DFT results

r2SCAN meta-GGA run on RuCo2Ni3Al6 [#25], neutral ruthenium antisite on the cobalt site (RuCo) (next to 8 Al, 3 Co and 3 Ni), supercell of 24 atoms (remark: doubtful) finished: net spin magnetic moment per cell = 1.175 μ_B, largest on-site spin moment = 0.683 μ_B
DFT-LDA run on NbS3-I [P-1], Cr substituting for Nb (site 1 of 2), 1 in 8 finished: net spin magnetic moment per cell = 3 μ_B, largest on-site spin moment = 2.825 μ_B
DFT (PBEsol) run on wolframite-type NiWO4, tungsten-site aluminum (AlW), 12.5% Al-doped (remark: not the ground state) finished: net spin magnetic moment per cell = 13 μ_B, largest on-site spin moment = 1.405 μ_B
DFT (PBEsol) run on hexagonal Mn3Ge, germanium-site cobalt (CoGe), 1 of 6 replaced (remark: doubtful) finished: net spin magnetic moment per cell = 13.07 μ_B
HSE06 hybrid DFT run on CuAlTe2 [#122], copper-site titanium (TiCu), 1 of 8 replaced finished: net spin magnetic moment per cell = 3 μ_B, largest on-site spin moment = 1.709 μ_B
mBEEF run on MgCd2ZnSe4 [#111], neutral zinc-site vacancy (VZn), supercell of 32 atoms (remark: doubtful: the moment doesn't fit the electron count, so bands are partly filled on this k-mesh) finished: net spin magnetic moment per cell = 1.884 μ_B, largest on-site spin moment = 0.213 μ_B
r2SCAN+rVV10 run on Cs2Pt2NiSe4 [#69], neutral nickel-site vacancy (VNi), supercell of 36 atoms finished: net spin magnetic moment per cell = 1.996 μ_B, largest on-site spin moment = 0.234 μ_B
vdW-DF2 run on ZnTe [#181], zinc-site zirconium (ZrZn), 1 of 12 replaced (remark: doubtful: the moment doesn't fit the electron count, so bands are partly filled on this k-mesh) finished: net spin magnetic moment per cell = 1.21 μ_B, largest on-site spin moment = 0.610 μ_B
r2SCAN+D3(BJ) run on willemite-II Si3N4, neutral silicon-site vacancy (VSi), supercell of 28 atoms finished: net spin magnetic moment per cell = 4 μ_B, largest on-site spin moment = 0.273 μ_B
r2SCAN meta-GGA run on AlNbO4 [F-43m], F substituting for O, 1 in 16 finished: net spin magnetic moment per cell = 1 μ_B
DFT-LDA run on BaThP2O8 [#15], phosphorus-site tin (SnP), 1 of 8 replaced finished: net spin magnetic moment per cell = 0.998 μ_B, largest on-site spin moment = 0.538 μ_B
r2SCAN meta-GGA run on Rb3MnH5 [I4/mcm], neutral Mn vacancy, 36-atom cell (remark: not the ground state) finished: net spin magnetic moment per cell = 13 μ_B, largest on-site spin moment = 3.677 μ_B
r2SCAN meta-GGA run on beta-InSe [#194], selenium-site scandium (ScSe), 1 of 16 replaced (remark: doubtful: the moment doesn't fit the electron count, so bands are partly filled on this k-mesh) finished: net spin magnetic moment per cell = 0.725 μ_B, largest on-site spin moment = 0.404 μ_B
r2SCAN+rVV10 run on Ca5MnSe6 [#12], neutral calcium-site vacancy (VCa) (site 1 of 3), supercell of 36 atoms finished: net spin magnetic moment per cell = 13 μ_B, largest on-site spin moment = 4.457 μ_B
DFT (PBEsol) run on Fr2AsCl5 [#107], neutral chlorine-site vacancy (VCl) (site 2 of 2), supercell of 32 atoms finished: net spin magnetic moment per cell = 1 μ_B, largest on-site spin moment = 0.331 μ_B
SCAN+rVV10 run on Sr4FeSbO8 [#65], oxygen-site nitrogen (NO) (next to 1 Fe), 1 of 16 replaced (remark: not the ground state) finished: net spin magnetic moment per cell = 9 μ_B, largest on-site spin moment = 4.097 μ_B
r2SCAN meta-GGA run on Mg4SeTe3 [#160], selenium-site arsenic (AsSe), 1 of 4 replaced finished: net spin magnetic moment per cell = 1 μ_B, largest on-site spin moment = 0.303 μ_B
r2SCAN meta-GGA run on TiCo2Al2 [#139], neutral hydrogen interstitial (H_i), supercell of 25 atoms (remark: doubtful) finished: net spin magnetic moment per cell = 16.2 μ_B
r2SCAN+rVV10 run on Cr2MnZnF8 [#12], neutral fluorine-site vacancy (VF) (next to 1 Cr and 1 Mn), supercell of 24 atoms (remark: not the ground state) finished: net spin magnetic moment per cell = 25 μ_B, largest on-site spin moment = 4.371 μ_B
DFT (PBEsol) run on Al5PAs2Sb2 [#160], neutral copper interstitial (Cu_i), supercell of 40 atoms (remark: doubtful: the moment doesn't fit the electron count, so bands are partly filled on this k-mesh) finished: net spin magnetic moment per cell = 0.556 μ_B, largest on-site spin moment = 0.059 μ_B
DFT (PBEsol) run on Zr6CoCl15 [#229], neutral chlorine-site vacancy (VCl) (site 1 of 2), supercell of 44 atoms (remark: doubtful: the moment doesn't fit the electron count, so bands are partly filled on this k-mesh) finished: net spin magnetic moment per cell = 0.743 μ_B, largest on-site spin moment = 0.321 μ_B
BEEF-vdW run on CaLa2SnO6 [#148], tin-site niobium (NbSn), 1 of 4 replaced finished: net spin magnetic moment per cell = 0.999 μ_B, largest on-site spin moment = 0.561 μ_B
DFT (PBEsol) run on In2SiO5 [P-1], Pb substituting for In (site 4 of 4), 1 in 8 (remark: doubtful) finished: net spin magnetic moment per cell = 0.333 μ_B, largest on-site spin moment = 0.061 μ_B
BLYP run on Ni3V2O8 [Cmce], Li substituting for V, 1 in 4 (remark: doubtful: the moment doesn't fit the electron count, so bands are partly filled on this k-mesh) finished: net spin magnetic moment per cell = 9.873 μ_B, largest on-site spin moment = 1.505 μ_B